HgSbSeS2, sheet by DFT-PBE (remark: doubtful: it includes the strain energy of another functional's geometry) → enthalpy of mixing from the two-dimensional end members HgSbS$_{3}$ and HgSbSe$_{3}$ of the same structure type 3.639 meV/atom
ordered In$_{0.5}$Al$_{0.5}$P$_{0.5}$As$_{0.5}$(11-20) (R3m), 4.1 Å film by SevenNet-0 (machine-learned potential) → surface energy per unit area 0.47 J m⁻²
TiRh3 (Pm-3m), neutral Rh vacancy, 32-atom cell by DFT-r2SCAN → mean outward NN displacement Δr around the defect -0.016 Å, maximum host-atom displacement 0.021 Å
KPd2O3 (R-3m) by HSEsol → computed largest energy gap near the Fermi level 1.783 eV, computed energy of the lowest unoccupied state relative to the highest occupied state 1.783 eV
In$_{3}$La (Pm-3m) by DFT-PBE → density of electronic states g(E) within roughly 0.4 eV on either side of the Fermi level 0.454 states/eV per atom
ordered NiGe$_{0.5}$Si$_{0.5}$ (P2$_{1}$/m) by DFT-PBEsol (remark: without LO-TO splitting) → highest optical phonon frequency at Γ 389 1/cm
Sc2Ni2In (P4/mbm), (100) surface, 7.1 Å film by DFT-PBEsol → WF 3.46 eV
BaSnS2 (P21/c), (010) surface, 6.2 Å film by HSE06@PBE → electron affinity 1.55 eV